DFT results

Q: What does r2SCAN ΔSCF give for a complex of an interstitial fluorine atom and an interstitial hydrogen atom in diamond-cubic Ge [Fd-3m] (at the measured lattice, charge 0, atom: Ge with 4 Ge at 2.43 to 2.45 Å, 4.9 Å from the defect) (remark: such values missed their lab check; one k-point can split like atoms by about 0.3 eV)?
A: The core-level Ge 2p binding-energy shift (relative to the perfect crystal) is -0.12 eV, the initial-state part of the Ge 2p shift (relative to the perfect crystal) is -0.11 eV and the final-state (screening) part of the Ge 2p shift (relative to the perfect crystal) is -0.01 eV.

Q: What does r2SCAN+rVV10 give for the etch step *NbBr3 + *Br → NbBr4(g) (the Nb is an adatom, and takes Br from the terrace) on Nb(110) bearing 0.8 terrace Br per nm² (simulation cell with a 1.23 nm² cross-section parallel to the surface) (remark: not checked against measurements; the open-shell product is less sure; the saddle may be that of another motion)?
A: The overall barrier (largest rise from any state to a later one, desorption included) is 6.93 eV.

Task: estimate the r2SCAN+rVV10 result for HF adsorbed on GaN(0001), with H on three in four of the top Ga atoms (undissociated, 0.95 molecules/nm²) (remark: not checked against measurements; the slab has an unscreened polarization field).
Answer: adsorption energy (negative if bound) -0.88 eV

Task: estimate the RPBE//rev-vdW-DF2 result for CH₃O overlayer on Rh(211) (1.07 nm² of surface per periodic cell) (remark: the surface itself rearranges; may be far too high, as forms that rebuild the surface were set aside).
Answer: mean formation energy per adsorbate (14.1 per nm², against CH4(g), H2O(g) and H2(g)) 2.81 eV

Task: estimate the ωB97M-V//PBE0-D3(BJ) result for the gas-phase reaction Fe(CO)4(PF3) → Fe(CO)3(PF3) + CO (remark: this method missed its lab check; unsure, as CCSD(T) disagrees).
Answer: bond dissociation enthalpy at 298 K 138.5 kJ/mol, Gibbs energy of reaction at 298 K and 1 bar 86 kJ/mol, Gibbs energy of reaction at 500 K and 1 bar 51 kJ/mol and Gibbs energy of reaction at 700 K and 1 bar 15 kJ/mol

Task: estimate the r2SCAN on r2SCAN+rVV10 geometries result for a Cl atom (bonded to Ta) of intact adsorbed TaCl5 on clean Mo(110) surface (θ = 0.89 nm⁻²) (remark: at best metastable, as a reacted form is lower).
Answer: Bader charge of Cl (ground state) -0.60 e

Task: estimate the HISS result for vacant O site in amorphous InGaZnO₄ (3 K/ps quench) (E_F = E_CBM, μ = ½E(O₂)) (remark: a learned potential made the glass; not checked against measurements).
Answer: standard deviation over samples of the formation energy at the most stable site (charge +2) 0.16 eV and standard deviation over samples of the formation energy at the most stable site (charge 0) 0.22 eV

Q: What does LAK ΔSCF on r2SCAN geometries give for the nearest metal to an H on metal at an O vacancy holding one H (charge +1) in amorphous In-Ga-Zn oxide (In:Ga:Zn = 3:1:1) (remark: not checked against measurements; a learned potential made the glass; some sites include a lasting rearrangement of the glass)?
A: The scatter (1σ) of the core-level In 3d binding-energy shift (over 5 sites where that is In) is 0.19 eV.

Task: estimate the PW6B95-D3(BJ)//ωB97X-D3(BJ) result for WCl₆ + AlH(CH₃)₂ → WHCl₅ + Al(CH₃)₂Cl (gas-phase ligand exchange) (remark: not checked against measurements).
Answer: activation enthalpy at 298 K (from separated reactants, singlet path) 9.3 kJ/mol

Q: What does transition-state theory on rev-vdW-DF2//r2SCAN+rVV10 give for the reaction O-H* + Mo(PhEt)2 → O-Mo(PhEt)(PhEt·H)* (Mo(PhEt)2 = bis(ethylbenzene)molybdenum) at a full inhibitor layer of bis(dimethylamino)dimethylsilane (bound by SiMe2(NMe2)2 + H* → SiC4H12N* + C2H7N; 2.1 per nm²), less one molecule per cell, on amorphous SiO₂ film surface with an areal OH density of 4.1/nm² (supercell area 1.45 nm², p_gas = 10 Pa) (remark: not checked against measurements; a lower path may exist; a spectator ligand has slipped on or left its metal; an unconfirmed saddle; one patch of a glass that a learned potential made; the reference layer relaxed to a lower form; the slab has a lower form; with estimated vibrations)?
A: The log10 of the net rate per site in s⁻¹, ignoring competing reactions (150 °C) is -23.9, the log10 of the net rate per site in s⁻¹, ignoring competing reactions (250 °C) is -19.7 and the log10 of the net rate per site in s⁻¹, ignoring competing reactions (350 °C) is -17.1.

Q: What does ωB97X-D3(BJ) give for an intermediate of the gas-phase reaction Hf(CH3O)3Cp + Si(NH2)4 → Hf(CH3O)2(NH2)Cp + Si(NH2)3(OCH3) (singlet, with both the old and the new bonds; second reactant: a molecular model of an amino group; surface modeled: silicon nitride)?
A: The Si-O distance (bond that the reaction forms) is 1.89 Å and the Si-O Mayer bond order (bond that the reaction forms) is 0.64.

Q: What does DFT (r2SCAN) give for an additional H atom in a-Pd₈₀Si₂₀ (one supercell, highest-energy transition state of the easiest percolating path, with Pd atoms at 1.70, 1.71 and 1.81 Å, ZPE not included) (remark: this method missed its lab check on diffusion barriers; for H in metallic glasses such barriers are mostly above the measured ones; a learned potential made the glass)?
A: The activation energy of permeation (per atom, from H2 gas) is 0.22 eV and the activation energy of diffusion is 0.37 eV.

Q: What does r2SCAN+rVV10 in VASP give for CF4 adsorbed on hydroxylated hexagonal La2O3(0001), with 10.0 OH per nm² (coverage 0.83 per nm², intact) (remark: not checked against measurements; one of several forms of this termination; the surface is metastable, as it has a lower form)?
A: The adsorption energy (negative if bound) is -0.30 eV.

Task: estimate the PBEsol (partly with r2SCAN force constants) + T-matrix and Boltzmann transport result for bismuth substituting for silicon in 4H-SiC (4H phase, 1×10²⁰ cm⁻³ defects on Si h sites, charge state +1, without free-carrier scattering, orientationally averaged) (remark: the same calculation in r2SCAN missed its lab check on dopants that give free carriers; the defect's scattering is probably a little low; from a small supercell, whose images affect the defect strongly).
Answer: lattice thermal conductivity at 300 K (with only the defect's force-constant change) 310 W/(m K)

Task: estimate the ωB97M-V//ωB97X-D3(BJ) result for the gas-phase reaction NH3 + cyclo[NHSiH2NHSiH2] → NH2SiH2NHSiH2NH2 (second reactant: a molecular model of a silazane ring of two Si; surface modeled: silicon nitride) (remark: not checked against measurements; a structure keeps a stray imaginary mode).
Answer: reaction enthalpy at 298 K -88.6 kJ/mol, Gibbs energy of reaction at 100 °C and 1 bar -46.7 kJ/mol, Gibbs energy of reaction at 200 °C and 1 bar -35.0 kJ/mol, Gibbs energy of reaction at 300 °C and 1 bar -23.5 kJ/mol and Gibbs energy of reaction at 400 °C and 1 bar -12.1 kJ/mol

Task: estimate the ωB97M-V without VV10//ωB97X-D3(BJ) result for gaseous Ru(acac)3 (name: tris(acetylacetonato)ruthenium).
Answer: dipole moment 0.85 D

Q: What does scalar-relativistic r2SCAN give for the isolated neutral P–Ta diatomic system (lowest-lying state found, unrestricted orbitals)?
A: The net number of unpaired spins (0.25 Å apart) is 0.00, the net number of unpaired spins (0.3 Å apart) is 0.00, the net number of unpaired spins (0.35 Å apart) is 0.00, the net number of unpaired spins (0.4 Å apart) is 0.00, the net number of unpaired spins (0.45 Å apart) is 2 and the net number of unpaired spins (0.5 Å apart) is 0.00.

Q: What does rev-vdW-DF2//r2SCAN+rVV10 give for bis(ethylbenzene)molybdenum adsorbed on a full inhibitor layer of butylphosphonic acid (bound by BuPO3H2 + OH* → PC4H10O3* + H2O; 5.4 per nm²), less one molecule per cell, on amorphous Al₂O₃ film surface with an areal OH density of 7.2/nm² (cell footprint 1.11 nm²) (remark: not checked against measurements; crowded by its periodic images; one patch of a glass that a learned potential made; the reference layer relaxed to a lower form; the slab has a lower form)?
A: The molecular adsorption energy (negative if bound) is -0.84 eV.

Q: What does DFT (r2SCAN) give for an O atom (bonded to 3 In; to 4 In without the defect; 1.78 Å from the defect) at an O vacancy (charge +2; the missing O was bonded to 3 In; nearest metals In at 1.9 Å, In at 2.2 Å, In at 2.6 Å, In at 3.5 Å and In at 3.7 Å) in amorphous oxide with a metal composition of In:Ga:Zn = 10:1:1 (remark: such values missed their lab check; a learned potential made the glass; the structure isn't a minimum in HSE06; includes a lasting rearrangement of the glass)?
A: The quadrupole coupling C_Q of ¹⁷O is 4.45 MHz and the field-gradient asymmetry η is 0.14.

Q: What does transition-state theory with Eckart tunneling on ωB97M-V//ωB97X-D3(BJ) give for the protolytic elimination of CH₄ from SiCl(CH₃)₃ + N₂H₄ to form SiCl(CH₃)₂(NHNH₂) in the gas phase (remark: this method missed its lab check on rates)?
A: The log10 of the rate constant in cm³ molecule⁻¹ s⁻¹ (100 °C, high-pressure limit) is -44.6, the log10 of the rate constant in cm³ molecule⁻¹ s⁻¹ (200 °C, high-pressure limit) is -38.4, the log10 of the rate constant in cm³ molecule⁻¹ s⁻¹ (300 °C, high-pressure limit) is -34.2 and the log10 of the rate constant in cm³ molecule⁻¹ s⁻¹ (400 °C, high-pressure limit) is -31.3.

Q: What does optB88-vdW//rev-vdW-DF2 give for the reaction CH2C(C)OH* → CHC(C)OH* + H* on Ir(211) (remark: not checked against measurements)?
A: The reaction energy (each species adsorbed separately) is -0.84 eV.

Task: estimate the PBE0-D3(BJ)//ωB97X-D3(BJ) result for the gas-phase dissociative electron attachment e⁻ + SiMe2(NEt2) → SiMe2 + NEt2⁻ (remark: not checked against measurements).
Answer: thermochemical threshold energy at 0 K 2.35 eV

Task: estimate the ωB97M-V/SMD//B3LYP-D4 result for the sixth intermediate in the aqueous cleavage of the Si-N bond of Si(NH2)2F-N(SiH3)2 (a cluster model of silicon nitride) by water (helped by H3PO4) (3 further explicit waters, etchant at 1 mol/L, associative path; at this point: adduct).
Answer: Si-N Wiberg bond order (bond to the leaving group) 0.44, intrinsic atomic orbital charge on the central Si 1.80 e and intrinsic atomic orbital charge on the leaving N -1.09 e

Task: estimate the ωB97X-D3(BJ) result for gaseous MoH(CO)3⁻ (singlet, anion of: tricarbonylhydridomolybdenum).
Answer: zero-point energy 0.803 eV, lowest harmonic wavenumber 89 cm-1 and highest harmonic wavenumber 2009 cm-1

Task: estimate the r2SCAN+rVV10 result for Cu single atom on free-standing 1L 1H-MoS₂ with an opposite-face S divacancy at minimum separation, at 6% biaxial tensile strain (initial adsorption site, periodic layer of 79 atoms per supercell).
Answer: highest filled level relative to the vacuum (on the atom's side) -5.69 eV and lowest empty level relative to the vacuum (on the atom's side) -5.31 eV

Q: What does HSE06-D3(BJ) on r2SCAN+rVV10 geometries give for an antiparallel bilayer of HfS2 on H-MoTe2 midway between AbA BaC and AbA CbA stacking (stacking listed bottom to top, anions in uppercase, layers strained to a common in-plane lattice constant) (remark: not checked against measurements; sensitive to the layer spacing, which this method didn't relax)?
A: The energy relative to AbA BaC stacking is 17.34 meV per unit cell.

Q: What does PBEsol on rescaled r2SCAN geometries (VASP) give for Ge_Si at the (0001) I3 (T2) stacking fault in Si [P6₃/mmc] (charge state 0) (remark: not checked against measurements)?
A: The segregation energy (on the site nearest the fault plane, negative if bound) is -0.006 eV.

Task: estimate the DFT-PBEsol result for cubic perovskite SrNbO₃ [Pm-3m] (crystal structure from r2SCAN).
Answer: ballistic conductance per area (across the (001) plane) 0.450 ×10¹⁵ S/m², ballistic conductance per area (across the (110) plane) 0.515 ×10¹⁵ S/m² and ballistic conductance per area (across the (111) plane) 0.533 ×10¹⁵ S/m²

Q: What does r2SCAN+rVV10 give for Cl₂ on clean W(110) (coverage 0.88 per nm², reacted: split into 2 × Cl (on W), 1 Cl-Cl bond opened)?
A: The shortest bond from adsorbate Cl to surface W is 2.48 Å.

Task: estimate the rev-vdW-DF2 result for an ordered monolayer of the carboxylic acid C13H26O2 (R-COOH → RCOO* + ½ H2, R = dodecyl) on bare Co(0001) surface (surface density 5.44 molecules per nm², 2 in each cell) (remark: this kind of calculation missed its lab check; such changes were mostly too negative).
Answer: change in work function on coating -1.62 eV

Q: What does r2SCAN+rVV10 give for the reaction PH3(g) → PH2* + H* (dissociative adsorption) at neighbouring atoms of two dimers in one row (bare Ge and bare Ge) on clean Si(001)-2×1 (2.36 nm² cell)?
A: The zero-point correction to the transition-state energy (relative to the separated reactants) is -0.03 eV.

Q: What does B3LYP-D4/C-PCM give for the first transition state for Ga–N bond cleavage in Ga(OH)₂(H₂O)-NHGa(OH)₂(H₂O) (GaN cluster model) by NH₃ in water (3 further explicit waters, etchant at 1 mol/L, a path on which the metal first binds the new group; at this point: Ga-N forms)?
A: The Ga-N distance (bond to the leaving group) is 1.977 Å, the magnitude of the imaginary frequency is 92 cm-1, the Ga-N distance (forming bond) is 3.049 Å and the angle between the forming bond and the bond to the leaving group is 74 degrees.